Computed values

| Formula | Space group | Case | Functional | Remark | Result |
|---|---|---|---|---|---|
| Ag2GeTe3 | Cmc21 | - | SevenNet-0 (machine-learned potential) | - | B0 36 GPa |
| Pd12Ag3Cu | P4/mmm | - | r²SCAN | - | cell length a 3.925 Å; lattice parameter c 15.68 Å |
| RhCo7 | P-6m2 | Al_Co defect (site 1 of 3), sublattice concentration 1/21 | GGA-PBEsol | - | substitutional energy -1.02 eV |
| W2MoReS8 | Imm2 | Ta substituting for W, 1 in 4 | rVV10 | doubtful: the average over energy may be far from the value at the Fermi level itself, and can even change the other way | average DOS within approximately ±0.4 eV of the Fermi level 0.341 states/eV per atom |
| PuPt | Cmcm | - | LDA | - | average DOS within approximately ±0.4 eV of the Fermi level 3.300 states/eV per atom; spin polarization P close to the Fermi level 84.84 %; highest spin magnetic moment among all atomic sites 4.771 μ_B |
| Pd2AuAg2In2 | C2/m | B_i^{0} defect, periodic cell with 28 atoms | HSE | - | average DOS within approximately ±0.4 eV of the Fermi level 0.241 states/eV per atom |
| Hf2TiRu | P4/mmm | - | WC | - | average DOS within approximately ±0.4 eV of the Fermi level 1.157 states/eV per atom |
| ordered InSe0.75S0.25 | R3m | In_Se^{0} defect (site 1 of 3), periodic cell with 32 atoms | HSE06+D3(BJ) | - | computed width of the largest electronic gap close to EF 0.507 eV; computed energy gap between occupied and unoccupied states 0.000 eV |
| TaCrP | P-62m | - | rMS-RPBEl | - | magnetic moment 0.00 Bohr magnetons per atom |
| PtAg2 | - | (10-11) thin film, slab thickness ca. 11 Å, Miller indices {511} in the underlying cubic lattice, Cu substitution at the outermost Ag positions | HSE | - | computed bandgap energy 0.00 eV |
| SrPbSn2O6 | I-42m | - | MACE-MPA-0 (machine-learned potential) | - | mean atomic volume 13.8 A^3/atom |
| La4CoBi2 | Cmmm | - | AM05 | - | average DOS within approximately ±0.4 eV of the Fermi level 0.709 states/eV per atom |
| BaIrPdO6 | P312 | Ba_i^{0} defect, periodic cell with 27 atoms | r²SCAN | - | largest displacement of a host atom 0.463 Å |
| beta-Al2TiO5 | - | In_Al defect, sublattice concentration 1/12 | HSE | - | substitutional energy 4.74 eV |
| ScZrPd6 | P4/mmm | Ti substituting for Zr, 1 in 4 | r2SCAN+rVV10 | doubtful: it includes the strain energy of another functional's geometry | substitutional energy 0.88 eV |
| RhInBi | F-43m | Fe_Rh defect, sublattice concentration 1/8 | r²SCAN | - | average DOS within approximately ±0.4 eV of the Fermi level 0.423 states/eV per atom; spin polarization P close to the Fermi level -3.53 %; total magnetization of the cell 2.259 μ_B; highest spin magnetic moment among all atomic sites 2.729 μ_B |
| ordered In0.25Ga0.25Al0.5N | Amm2 | - | GGA-PBEsol | - | computed width of the largest electronic gap close to EF 1.634 eV; computed energy gap between occupied and unoccupied states 1.634 eV |
| Mg2HgO3 | C2/m | - | r2SCAN+D3(BJ) | - | E_f -2.00 eV/atom |
| Mo5Ag | C2/m | Ag_Mo^{0} defect (site 3 of 3), 36-atom supercell, Ag-rich conditions | r2SCAN+SOC | doubtful: it includes the strain energy of another functional's geometry | formation enthalpy 1.32 eV |
| AgCu2SbTe4 | I-42m | Vac_Ag^{0} defect, relative to the pure elements, supercell of 40 atoms | LDA | doubtful: it includes the strain energy of another functional's geometry | formation enthalpy 0.59 eV |
| CrPd3Au | C2/c | - | PBEsol+DMFT | not the ground state | largest paramagnetic-state d-shell local moment at long times 4.257 μ_B; largest instantaneous d-shell magnetic moment 4.355 μ_B |
| Mn2B | I4/mcm | Ag substituting for Mn, 1 in 16 | r²SCAN | doubtful | cell length a 5.222 Å; lattice parameter c 4.267 Å; mean dopant-site bond length (CN = 15) 2.601 Å; relative change in mean atomic volume 13.38 % |
| ordered ZnS0.2Se0.4Te0.4 | Cm | As_Se defect (site 1 of 2), sublattice concentration 1/6 | GGA-PBEsol | - | computed width of the largest electronic gap close to EF 0.949 eV; computed energy gap between occupied and unoccupied states 0.000 eV |
| Ta7Mo | I4/mmm | (100) surface, 6.9 Å film | HSE | - | workfunction 4.91 eV |
| LaIn2Sn | P4/mmm | Sr_La defect, sublattice concentration 1/8 | GGA-PBEsol | - | average DOS within approximately ±0.4 eV of the Fermi level 0.505 states/eV per atom |
| Ag2CdGeSeTe3(010) slab | Cm | 13.3 Å thick | r²SCAN | - | E_vac − E_VBM 5.36 eV |
| La5Ru2Sn | Fmmm | Y substituting for La (4-fold site), 1 in 20 | HSE | - | average DOS within approximately ±0.4 eV of the Fermi level 0.746 states/eV per atom |
| SrMg2Zn2(100) slab | I4/mmm | 8.8 Å thick | HSE | - | average DOS within approximately ±0.2 eV of the Fermi level 0.628 states/eV per atom |
| TaCrB4 | P6/mmm | Cu substituting for Cr, 1 in 4 | MS-B86bl | - | average DOS within approximately ±0.4 eV of the Fermi level 0.252 states/eV per atom; spin polarization P close to the Fermi level 21.99 %; total magnetization of the cell 6.454 μ_B; highest spin magnetic moment among all atomic sites 2.199 μ_B |
| CaHfS3 | Pnma | (100) surface, 10.4 Å film | HSE | - | E_vac − E_VBM 6.73 eV |
| Sr4CaB3N6 | Im-3m | O_N defect, sublattice concentration 1/12 | GGA-PBEsol | - | substitutional energy -2.21 eV |
| MgScZr2 | Pmm2 | - | HSE | - | average DOS within approximately ±0.4 eV of the Fermi level 0.761 states/eV per atom |